First-principles data

Cu2Ti3O8 [C2/m], neutral Ti vacancy (site 2 of 2), 26-atom cell | r2SCAN+D3(BJ) (remark: not the ground state) | calculated largest gap near E_F 1.506 eV | calculated occupied-unoccupied gap 0.000 eV
Ba2TiSnO6 [Pmm2], substitutional H on the O site (site 2 of 5), doped with 4.17% hydrogen | DFT-PBEsol (remark: doubtful: the moment doesn't fit the electron count, so bands are partly filled on this k-mesh) | calculated largest gap near E_F 2.036 eV | calculated occupied-unoccupied gap 0.000 eV
InFeB2O6 [R-3] | HISS (remark: not the ground state) | calculated largest gap near E_F 4.597 eV | calculated occupied-unoccupied gap 4.597 eV | maximum atom-resolved spin moment 4.313 Bohr magnetons
FrRb2Au3Bi2 [R-3m] | r2SCAN50 | calculated largest gap near E_F 3.550 eV | calculated occupied-unoccupied gap 3.550 eV
TiHf2NbO8 [Cmmm] | hybrid DFT (HSE06) | calculated largest gap near E_F 2.069 eV | calculated occupied-unoccupied gap 1.851 eV | maximum atom-resolved spin moment 0.752 Bohr magnetons
FePO4 [C222_1], substitutional Al on the Fe site, 1 of 4 replaced | hybrid DFT (HSE06) (remark: not the ground state) | calculated largest gap near E_F 4.289 eV | calculated occupied-unoccupied gap 4.289 eV | total magnetization of the cell 15 Bohr magnetons | maximum atom-resolved spin moment 4.051 Bohr magnetons
Sn6S2SeTe3 [C2/m] | revPBE0 (remark: doubtful) | calculated largest gap near E_F 0.772 eV | calculated occupied-unoccupied gap 0.772 eV
Hg3Zn5Te8 [Cm], neutral Te vacancy (site 3 of 6), 32-atom supercell | HISS | calculated largest gap near E_F 1.647 eV | calculated occupied-unoccupied gap 1.647 eV
K2FeC4O4 [Fddd] | hybrid DFT (HSE06) | calculated largest gap near E_F 4.670 eV | calculated occupied-unoccupied gap 4.670 eV
Cu3Ga3Se2Te4 [Cc], neutral Te on the Se site (site 2 of 2), 24-atom supercell | HISS | calculated largest gap near E_F 1.591 eV | calculated occupied-unoccupied gap 1.591 eV
c-TiS2, substitutional Ta on the Ti site, 1 of 16 replaced | hybrid DFT (HSE06) | calculated largest gap near E_F 0.233 eV | calculated occupied-unoccupied gap 0.000 eV; vs experimental value: undoped TiS2 (C6, P-3m1): optical gap 0.7 eV (298 K, Ti1+xS2, x near 0)
Rb2ZnGe [Cmcm], neutral interstitial Li, 32-atom supercell | PBE0 (remark: doubtful) | calculated largest gap near E_F 0.823 eV | calculated occupied-unoccupied gap 0.823 eV | total magnetization of the cell 1 Bohr magnetons
AsS [P212121], Cl substituting for S (site 1 of 2), 1 in 16 | optB88-vdW | calculated largest gap near E_F 0.608 eV | calculated occupied-unoccupied gap 0.000 eV; vs experimental value: undoped AsS (α-realgar, P21/c): band gap 2.4 eV
WMo4S4Se6, substitutional Sb on the Se site (site 1 of 6) in a sheet, 1 of 12 replaced | DFT (LDA) | calculated largest gap near E_F 1.438 eV | calculated occupied-unoccupied gap 0.000 eV
Ag2SnTe3 [Fdd2] | hybrid DFT (HSE06) | calculated largest gap near E_F 0.534 eV | calculated occupied-unoccupied gap 0.272 eV; vs experimental value: Ag2SnTe3 (phase not stated): band gap 0.08 eV (thermal gap, transport)
In4Ga2Se5S [P3m1] | HSE06+D3(BJ) | calculated largest gap near E_F 1.246 eV | calculated occupied-unoccupied gap 1.246 eV
Na2PbCdCl6 [R3] | DFT-PBEsol | calculated largest gap near E_F 3.321 eV | calculated occupied-unoccupied gap 3.321 eV
AgCuFe2O4 [P-6m2], Au substituting for Ag, 1 in 4 | hybrid DFT (HSE06) | calculated largest gap near E_F 1.557 eV | calculated occupied-unoccupied gap 1.557 eV | total magnetization of the cell 40 Bohr magnetons | maximum atom-resolved spin moment 4.218 Bohr magnetons
Be2SnSiAs4 [I-4], substitutional Bi on the As site, doped with 5% bismuth | DSH | calculated largest gap near E_F 1.221 eV | calculated occupied-unoccupied gap 1.221 eV
Al8PAs5Sb2 [Pm], neutral As-on-Al antisite (site 2 of 8), 48-atom cell | LAK | calculated largest gap near E_F 0.797 eV | calculated occupied-unoccupied gap 0.797 eV
HfGe2Si3N8 [C2/m], substitutional Ga on the Si site (6-fold site), 1 of 6 replaced | r2SCANh (remark: doubtful: the moment doesn't fit the electron count, so bands are partly filled on this k-mesh) | calculated largest gap near E_F 2.021 eV | calculated occupied-unoccupied gap 0.000 eV | total magnetization of the cell 0.750 Bohr magnetons | maximum atom-resolved spin moment 0.100 Bohr magnetons
Sr2CuSi2O7 [P-421m] | LDA+U (remark: doubtful) | calculated largest gap near E_F 1.750 eV
RbLiTe [P4/nmm], neutral Te vacancy, 48-atom supercell | r2SCAN+D3(BJ) | calculated largest gap near E_F 1.891 eV | calculated occupied-unoccupied gap 1.194 eV
YSc2Al3N6 [P-3m1] | DFT (r2SCAN) | calculated largest gap near E_F 0.401 eV | calculated occupied-unoccupied gap 0.401 eV